Simulation summary

Calculations on Ti4Ca4O11 (Pm) with r2SCAN+U yield a calculated logarithmic volume derivative of the minimum direct bandgap of 5.01 eV, a d(log moment)/d(log volume) of 4.39 and a modulus of hydrostatic compression of 142 GPa.
With DFT-r2SCAN, we obtain for CsCdS3C3N3 (P21/c) a calculated logarithmic volume derivative of the minimum direct bandgap of -2.34 eV and a modulus of hydrostatic compression of 11.2 GPa.
With r2SCAN+rVV10, we obtain for ZnKSb (P-6m2) a calculated logarithmic volume derivative of the minimum direct bandgap of -3.30 eV and a modulus of hydrostatic compression of 26.2 GPa.
With r2SCAN+U, we obtain for V3MgO4F4 (Pm) a calculated logarithmic volume derivative of the minimum direct bandgap of 1.04 eV, a d(log moment)/d(log volume) of 0.13 and a modulus of hydrostatic compression of 74.0 GPa.
Calculations on DyTlSe2 (R-3m) with r2SCAN+rVV10 (remark: 4f levels left out) yield a calculated logarithmic volume derivative of the minimum direct bandgap of 0.96 eV and a modulus of hydrostatic compression of 46.6 GPa.
Calculations on α-SmB3O6 with DFT-r2SCAN (remark: 4f levels left out) yield a calculated logarithmic volume derivative of the minimum direct bandgap of -5.88 eV and a modulus of hydrostatic compression of 129 GPa.
Calculations on Ca4PrO10B3 (Cm) with DFT-r2SCAN (remark: 4f levels left out) yield a calculated logarithmic volume derivative of the minimum direct bandgap of -5.66 eV and a modulus of hydrostatic compression of 104 GPa.
With r2SCAN+U, we obtain for Ni2Mn3VP6O24 (P1) a calculated logarithmic volume derivative of the minimum direct bandgap of 0.05 eV, a d(log moment)/d(log volume) of 0.24 and a modulus of hydrostatic compression of 143 GPa.